With r2SCAN meta-GGA, we obtain for Sc4Pd15Bi (P4/mmm) a 3d orbital population per Sc atom (occupied states) of 1.7, an occupied Sc 3d band center relative to the Fermi level of -2.60 eV, a 4d orbital population per Pd atom (occupied states) of 9.3, an occupied Pd 4d band center relative to the Fermi level of -2.73 eV, a 6s orbital population per Bi atom (occupied states) of 1.7 and an occupied Bi 6s band center relative to the Fermi level of -11.29 eV.
Calculations on Y7Ir2Bi2 (Imm2) with r2SCAN meta-GGA yield a 6p orbital population per Bi atom (occupied states) of 3.9 and an occupied Bi 6p band center relative to the Fermi level of -2.45 eV.